## Ag4S2SeTe3 (space group Cm)
PET-OMat-S (machine-learned potential) results
Voigt–Reuss–Hill shear modulus: 7.54 GPa
VRH Young's modulus: 21.29 GPa
highest zone-center phonon frequency of the computed cell: 291.9 cm^-1
mixing energy relative to Ag2Te2S and Ag2Se2S in the C2/m structure: -0.249 meV/atom
ν (Hill average): 0.412
aggregate compressional wave velocity VP: 2.927 km s⁻¹

## CaGaAl2 (space group Pnma)
PET-OMAD-S (machine-learned potential) results
Voigt–Reuss–Hill shear modulus: 34.22 GPa
VRH Young's modulus: 83.10 GPa
ν (Hill average): 0.214
aggregate compressional wave velocity VP: 5.422 km s⁻¹
polycrystalline shear wave velocity: 3.269 km s⁻¹
Debye temperature ΘD from the average sound velocity: 388.6 K

## NbPd8 (space group I4/mmm)
SevenNet-l3i5 (machine-learned potential) results
Voigt–Reuss–Hill shear modulus: 53.45 GPa
VRH Young's modulus: 146.4 GPa
C11: 267.0 GPa
C12: 118.8 GPa
C13: 167.6 GPa
C33: 242.7 GPa

## Pt4Rb2S3Se3 (space group P1)
PET-OMat-S+D3(BJ) (machine-learned potential) results
Voigt–Reuss–Hill shear modulus: 16.00 GPa
VRH Young's modulus: 41.28 GPa
highest zone-center phonon frequency of the computed cell: 339.6 cm^-1
mixing energy relative to RbPt2Se3 and RbPt2S3 in the R-3m structure: 2.929 meV/atom
ν (Hill average): 0.289
aggregate compressional wave velocity VP: 2.745 km s⁻¹

## Al3CuLiNiY3 (space group P-62c)
PET-OMat-S (machine-learned potential) results
Voigt–Reuss–Hill shear modulus: 30.44 GPa
VRH Young's modulus: 79.56 GPa
highest zone-center phonon frequency of the computed cell: 400.9 cm^-1
mixing energy relative to Y3NiCu2Al3 and Y3NiLi2Al3 in the P-62m structure: 3.395 meV/atom
ν (Hill average): 0.307
aggregate compressional wave velocity VP: 4.908 km s⁻¹

## Cd2Hg8S3SeTe6 (space group Pm)
Stillinger-Weber (force field) results
Voigt–Reuss–Hill shear modulus: 17.59 GPa
VRH Young's modulus: 47.12 GPa
highest zone-center phonon frequency of the computed cell: 320.1 cm^-1
mixing energy relative to CdHg4Se2Te3 and CdHg4S2Te3 in the R3m structure: 0.190 meV/atom
ν (Hill average): 0.340
aggregate compressional wave velocity VP: 3.091 km s⁻¹

## LaO3Sc (space group R-3)
r²SCAN results
Voigt–Reuss–Hill shear modulus: 48.16 GPa
VRH Young's modulus: 129.4 GPa
C11: 233.6 GPa
C12: 128.1 GPa
C13: 92.12 GPa
C33: 173.0 GPa

## In4Ga4Se7Te (space group Pm)
SevenNet-0+D3(BJ) (machine-learned potential) results
Voigt–Reuss–Hill shear modulus: 13.02 GPa
VRH Young's modulus: 34.26 GPa
ν (Hill average): 0.316

## H4IN (space group P4/nmm)
r²SCAN+D3(BJ) results
Voigt–Reuss–Hill shear modulus: 8.61 GPa
VRH Young's modulus: 21.42 GPa
C11: 25.66 GPa
C12: 14.10 GPa
C13: 5.20 GPa
C33: 26.11 GPa

## MgO6RhSr2 (space group I4/m)
PBEsol results
remark: not the ground state; doubtful
Voigt–Reuss–Hill shear modulus: 26.14 GPa
VRH Young's modulus: 73.58 GPa
C11: 223.1 GPa
C12: 81.46 GPa
C13: 92.47 GPa
C33: 214.2 GPa

## PtTa8 (space group Fmmm)
EAM (force field) results
Voigt–Reuss–Hill shear modulus: 62.96 GPa
VRH Young's modulus: 170.0 GPa
ν (Hill average): 0.350
aggregate compressional wave velocity VP: 4.014 km s⁻¹
polycrystalline shear wave velocity: 1.930 km s⁻¹
Debye temperature ΘD from the average sound velocity: 246.8 K

## CoGaGe (space group P4/nmm)
LDA results
remark: doubtful
Voigt–Reuss–Hill shear modulus: 77.60 GPa
VRH Young's modulus: 195.3 GPa
C11: 211.3 GPa
C12: 75.96 GPa
C13: 83.26 GPa
C33: 332.1 GPa

## AuSnSb (space group Pbca)
PET-OMAD-S (machine-learned potential) results
Voigt–Reuss–Hill shear modulus: 21.25 GPa
VRH Young's modulus: 58.35 GPa
ν (Hill average): 0.373
aggregate compressional wave velocity VP: 3.272 km s⁻¹
polycrystalline shear wave velocity: 1.472 km s⁻¹
Debye temperature ΘD from the average sound velocity: 169.7 K

## Ag4GeSiTe6 (space group Cm)
SevenNet-0 (machine-learned potential) results
Voigt–Reuss–Hill shear modulus: 7.49 GPa
VRH Young's modulus: 21.04 GPa
highest zone-center phonon frequency of the computed cell: 331.9 cm^-1
mixing energy relative to Ag2SiTe3 and Ag2GeTe3 in the Cmc21 structure: -0.848 meV/atom
ν (Hill average): 0.404
aggregate compressional wave velocity VP: 2.874 km s⁻¹

## Ba2CdSb2 (space group Ibam)
PET-OMat-S (machine-learned potential) results
Voigt–Reuss–Hill shear modulus: 14.07 GPa
VRH Young's modulus: 36.57 GPa
ν (Hill average): 0.299

## Ba3Ir2O9Sr (space group P-3m1)
MACE-MPA-0 (machine-learned potential) results
Voigt–Reuss–Hill shear modulus: 42.58 GPa
VRH Young's modulus: 108.3 GPa
C11: 141.6 GPa
C12: 55.66 GPa
C13: 53.00 GPa
C33: 110.4 GPa